First-principles data

With DFT-LDA, we obtain for Sc2Au2CuAg in I4/mmm a V/N of 16.5 Å³/atom.